## tetragonal Ti2VCu (P4_2/mmc)
r2SCAN results
density of states within about 0.4 eV of the Fermi level: 0.993 states/eV per atom

## Pd3Au (I4/mmm), at 8 GPa
r2SCAN results
remark: without LO-TO splitting
highest zone-center phonon frequency: 222 cm-1

## Pb2Mg2S3Se (Pmm2)
r²SCAN+SOC results
mean electron effective mass: 0.52 m_e

## MgIr2Ga (Fm-3m)
HSE06 results
remark: without LO-TO splitting
highest zone-center phonon frequency: 353 cm-1

## tetragonal SrAgPO4 (I-4), in the unit cell of CaAgPO4
PBEsol results
lowest optical phonon at the zone centre (negative if imaginary): -73.62 cm⁻¹
mean electronic relative permittivity: 2.890
long-wavelength refractive index (mean over directions): 1.700
birefringence (extraordinary less ordinary index): -0.017

## tetragonal ScTiCu4SiAl (P4/mmm)
PET-OMAD-S (machine-learned potential) results
lowest optical phonon at the zone centre (negative if imaginary): 47.13 cm⁻¹

## rhombohedral CdAlSbS (R3m)
MACE-MPA-0+D3(BJ) (machine-learned potential) results
remark: without LO-TO splitting
highest zone-center phonon frequency: 394 cm-1

## orthorhombic TaPt2 (Cmcm), under uniaxial strain of +1.5% in the [100] direction, other dimensions fixed
PBEsol results
mean distance to the nearest neighbour: 2.713 Å
shortest distance from Pt to its first shell of neighbours: 2.713 Å
longest distance from Pt to its first shell of neighbours: 3.128 Å